Calculated properties

1. step in which adsorbed NiCl₂ and adsorbed H react to give adsorbed NiCl and adsorbed HCl on Ni(111): harmonic transition-state theory on optB88-vdW//rev-vdW-DF2 (remark: the same calculation in rev-vdW-DF2 missed its lab check on barriers; the saddle is only one stage's, and another may be higher; DFT didn't follow the whole path) lg(kf/s⁻¹) at 200 °C, site-normalised, unit coverages -4.4, lg(kf/s⁻¹) at 300 °C, site-normalised, unit coverages -1.0, lg(kf/s⁻¹) at 400 °C, site-normalised, unit coverages 1.4, log10 of the reverse rate constant in s⁻¹ at 300 °C, per site at unit coverages 12.4
2. gaseous GaMe(OAc), name: (acetato)(methyl)gallium: binary-encounter-Bethe (BEB) theory on G0W0 levels//ωB97X-D3(BJ) (remark: not checked against measurements) electron ionization (EI) cross-section peak energy 82 eV
3. OH- and H-passivated Ge(100)-2×1 (one of each per dimer, OH lining one side of the row and H the other), C atom (in C4H12NSi; bonded to 2 H, N and C; one of 2 alike) of the adsorbed product of the step O-H* + SiH2(NEt2)2 → O-SiH2(NEt2)* + HNEt2, coverage 0.78 per nm²: HSE06 ΔSCF on r2SCAN+rVV10 geometries (remark: not checked against measurements; the product may have lower forms) C 1s CLS relative to the free SiH2(NEt2)2 molecule, C bound to 2 H, N and C -0.66 eV
4. short-circuited Re(0001)/wurtzite Zn₀.₆₇Mg₀.₃₃O(0001)/Re(0001) capacitor, 8 cation planes thick, ordered alloy with zigzag chains of the rarer cation, hcp Re strained to fit the film, single domain: HSE06 band edges on the r2SCAN+rVV10 line-up (remark: this method missed its lab check; an interface reacted; a band edge is near the Fermi level in r2SCAN+rVV10, so carriers may spill into the film) electron injection barrier at the electrode from which the polarization points away -0.01 eV, conduction-band offset from the electrode Fermi level (P toward the interface) 0.88 eV, φBp at the interface where P points from the electrode into the film 3.45 eV, p-type SBH (polarization into the interface) 2.56 eV
5. α-cristobalite SiO2(101) with 4.9 single silanols per nm², reaction O-Al(OiPr)2* + H2O → O-Al(OH)(OiPr)* + iPrOH (co-reactant's ligand exchange; following O-H* + Al(OiPr)3 → O-Al(OiPr)2* + iPrOH; the grafted Al is bonded to one O and one OH of the surface), 1.63 nm² cell: RPBE//r2SCAN+rVV10 (remark: r2SCAN+rVV10 missed its lab check on barriers; the path ends above the lowest product, and the step's own rise may be far lower) overall barrier height including desorption, max(Ej − Ei) over all states i and later states j 1.26 eV
6. a shorted capacitor of polar (Pca21) Hf0.5Zr0.5O2 (001) between Ti-ended TiN(111) electrodes, 8 cation planes thick, ordered alloy, rock-salt TiN strained to fit the film, abrupt single-domain model, polarization counted from cubic fluorite, with Ta in place of the metal of the electrode's first plane at its top interface, polarized toward the top interface, planes counted from the interface that the polarization points away from: r2SCAN+rVV10 (remark: not checked against measurements) mean QTAIM charge of the cations in cation plane 1 2.22 e, mean QTAIM charge of the cations in cation plane 2 2.67 e, mean QTAIM charge of the cations in cation plane 3 2.67 e, mean QTAIM charge of the cations in cation plane 4 2.67 e, mean QTAIM charge of the cations in cation plane 5 2.67 e, mean QTAIM charge of the cations in cation plane 6 2.67 e
7. rhodium silicide (RhSi) [Pnma], interstitial Co atom (Coᵢ): RPBE on r2SCAN geometries (remark: not checked against measurements) E_sol(Co) vs. bulk Co 1.57 eV
8. clean cubic TaN(100) in a distorted geometry, C atom (bonded to 3 H and Al) of intact adsorbed AlMe2Cl, coverage 0.65 per nm²: PBEsol ΔSCF on r2SCAN+rVV10 geometries (remark: not checked against measurements; the thin slab distorts; the surface is metastable, as it has a lower form; the slab is probably too thin, so it may be 0.4 eV off; the hole is probably overscreened in this small cell) vacuum-referenced C 1s BE shift (adsorbate-free substrate's work function added) from the vapor-phase Me2AlCl value for C with bonds to 3 H and Al -1.96 eV
9. gas-phase ligand exchange Ga(CH3)3 + Si(CH3)3(N(CH3)2) → Ga(N(CH3)2)(CH3)2 + Si(CH3)4: PBE0-D3(BJ)//ωB97X-D3(BJ) (remark: not checked against measurements) Δ‡H at 298 K (singlet PES, referenced to separated reactants) 103.9 kJ/mol
10. O vacancy near the amorphous La₂O₃/amorphous SiO₂ interface, 6.0 Å into the amorphous SiO2 from interface 1, at a site bonded to 2 Si: HISS (remark: one site in one model; one charge is only metastable; the same calculation in HSE06 missed its lab check) 0/-1 CTL referenced to the VBM of amorphous La₂O₃ 6.92 eV, 0/-2 CTL referenced to the VBM of amorphous La₂O₃ 5.95 eV
11. zinc-blende cadmium sulphide [F4̄3m], Bi atom occupying a Cd lattice site (Bi_Cd): r2SCAN with HSE06 band edges (remark: a further charge may be stable) highest stable charge state 1 e, minimum stable charge state 0.00 e
12. aqueous conversion of [Co(C4H5O6)(H2O)4]²⁺ (octahedral, singlet, ligand bound by 1 alcohol OH and 1 carboxyl O, protonated at alcohol O, carboxyl O and coordinated alcohol O) to [Co(C4H5O6)(H2O)5]²⁺ (octahedral, quintet, ligand bound by 1 carboxyl O, protonated at alcohol O and carboxyl O ×2), balanced by liquid water; ligand, in any protonation state: L-tartrate: PBE0-D3(BJ)/SMD//B3LYP-D4 with no outer waters (remark: not checked against measurements) standard ΔG at 25 °C 6.6 kJ/mol
13. 4H-silicon carbide [P6₃mc], S atom occupying a C lattice site complexed with the Si vacancy (S_C–V_Si), 4H polytype, charge -1, spin 1/2, on the hexagonal site of C and the quasi-cubic site of Si, about C1 symmetry, nucleus: C with 3 Si at 1.79 Å, 3.41 Å from the atom with the most spin: r2SCAN on HSE06 geometries (remark: in a test radical the isotropic part was over 25% off the all-electron value) ¹³C isotropic hyperfine parameter a_iso 11.9 MHz, anisotropic ¹³C HFC A_aniso (A∥ = A_iso + 2A_aniso) 4.59 MHz
14. amorphous In-Zn oxide (In:Zn = 2:1), O atom (neighbours Zn at 1.96 Å (which has 5 O), In at 2.07 Å (5 O), In at 2.25 Å (6 O), In at 2.30 Å (6 O)), defect-free, quenched sample 5, 1 eV broadening, energy scale calibrated to ZnO's measured peak: r2SCAN with half a core hole (remark: such values missed their lab check; a learned potential made the glass) O K-edge absorption threshold (taken at a cross-section of 0.25 Mb) 531.50 eV, centroid energy of the O K-edge absorption spectrum between 528 and 548 eV 538.55 eV, O K-edge XAS peak position (1st of 4 peaks) 534.8 eV, O K-edge absorption peak energy (2nd of 4 peaks) 538.8 eV, energy position of peak 3 of 4 in the O K-edge absorption spectrum 542.8 eV, O K-edge NEXAFS peak position (4th of 4) 545.2 eV
15. SiO2 on Si0.75Ge0.25(001) strained to Si, Si dangling bond (backed by two Si and one Ge, a model of the Pb1 centre) near the interface, 1.0 Å into the Si0.75Ge0.25 from interface 1, total charge 0, reaction: Si• + H2S → Si-SH + H: HSE06 + transition-state theory with a kT/h prefactor (remark: one path at one site in one model; the bonds that change differ from those named; an end point may not be fully relaxed; not checked against measurements) order of magnitude, log10(k/s⁻¹), of the forward rate with zero-point vibrational energy correction at 125 °C -5.2, order of magnitude, log10(k/s⁻¹), of the forward rate with zero-point vibrational energy correction at 400 °C 2.4, decadic logarithm of the ZPVE-corrected rate constant of the reverse reaction in s⁻¹ at 125 °C 11.0, decadic logarithm of the ZPVE-corrected rate constant of the reverse reaction in s⁻¹ at 400 °C 12.0
16. the reaction Si3H8* → SiH3SiH2SiH2* + H* on Ni/Si-terminated NiSi(111) precovered with 8.6 CO per nm², 1.16 nm² cell: rev-vdW-DF2 (remark: this method missed its lab check on clean surfaces' barriers; the surface itself rearranges; the layer rearranges into a higher form than its reference, and a lower one may exist; the saddle is mainly another motion than the bond's breaking) activation energy from the adsorbed reactant 1.08 eV, reverse reaction barrier with respect to separately adsorbed products 1.59 eV, Ea,app (from the gas-phase reactant) 0.63 eV